Crystal	Symmetry	System	Theory	Remark	Specific surface energy [J m⁻²]
ScLa₂Ge₂	P4/mbm	(100)-oriented surface, thickness t = 11.2 Å	GGA-PBEsol	-	1.34
SnCr₄S₈	F-43m	(001)-oriented surface, thickness t = 15.0 Å	MACE-MPA-0 (machine-learned potential)	-	0.27
La₆NSe₃S₂	C2/m	(010)-oriented surface, thickness t = 6.1 Å	BEEF-vdW	doubtful: it includes the strain energy of another functional's geometry	0.91
strontium tin oxide	Cmcm	(110)-oriented surface, thickness t = 9.2 Å	SevenNet-l3i5 (machine-learned potential)	-	0.95